Calculated properties

Formula & Space group & System & Functional & Remark & Result \\
\hline
intermetallic MgY6Ru5 & Immm & (0 0 1) slab, 21.6 Å film & mBEEF & - & D(E) averaged from about 0.2 eV below to about 0.2 eV above E_F 0.707 states/eV per atom \\
intermetallic Ba2CuZn & Amm2 & - & v2-sregTM & - & D(E) averaged from about 0.2 eV below to about 0.2 eV above E_F 0.856 states/eV per atom; Fermi velocity averaged over the Fermi surface 3.246 10⁵ m/s \\
intermetallic Cu3Sn & - & (0001) film, about 8 Å thick, with Al for the outermost Sn & AM05 & - & D(E) averaged from about 0.2 eV below to about 0.2 eV above E_F 0.454 states/eV per atom \\
Fe5O8 (iron oxide) & C2/m & (1 0 0) slab, 14.3 Å film & PBEsol & - & D(E) averaged from about 0.2 eV below to about 0.2 eV above E_F 0.625 states/eV per atom; spin polarization ratio near the Fermi energy -65.76 %; largest on-site spin moment 3.577 μ_B \\
intermetallic HfZrAg & I4mm & - & PBEsol & - & D(E) averaged from about 0.2 eV below to about 0.2 eV above E_F 0.517 states/eV per atom; Fermi velocity averaged over the Fermi surface 4.401 10⁵ m/s \\
Zr4In2N (zirconium indium nitride) & I4_1/amd & (1 1 0) slab, 7.8 Å film & r2SCAN & - & D(E) averaged from about 0.2 eV below to about 0.2 eV above E_F 0.884 states/eV per atom \\
N2OZr8 & C2/m & (0 1 0) slab, 7.6 Å film & LDA & - & D(E) averaged from about 0.2 eV below to about 0.2 eV above E_F 0.820 states/eV per atom \\
IrRhNi2 & I-4m2 & (100) surface, 3.6 Å film & HISS+SOC & - & D(E) averaged from about 0.2 eV below to about 0.2 eV above E_F 0.482 states/eV per atom \\
HfSb2 (hafnium antimonide) & I4/mcm & (1 0 1) slab, 6.8 Å film & HSE06 & - & D(E) averaged from about 0.2 eV below to about 0.2 eV above E_F 0.485 states/eV per atom \\
Mg3La3AuIn2 & P-62m & - & HSE03 & - & D(E) averaged from about 0.2 eV below to about 0.2 eV above E_F 0.700 states/eV per atom \\
Co2Pt & Pnma & (100) surface, 5.1 Å film & HSE03 & doubtful: the cells may be in different spin or electronic states, so their differences needn't come from the stated change & D(E) averaged from about 0.2 eV below to about 0.2 eV above E_F 0.357 states/eV per atom; spin polarization ratio near the Fermi energy -6.70 %; largest on-site spin moment 2.296 μ_B \\
intermetallic V4Cr2Mn3 & P-3m1 & - & WC & - & D(E) averaged from about 0.2 eV below to about 0.2 eV above E_F 0.612 states/eV per atom \\